Calculated properties

With r2SCAN, we obtain for Y5GaS4 (I4/m) a DOS at the Fermi level of 0.29 per eV per atom. Calculations on Sr2PdAl3 (P63/mmc) with r2SCAN yield an ε2 at 3 eV excluding the intraband (Drude) term of 11 and an ε2 at 5 eV excluding the intraband (Drude) term of 6.4.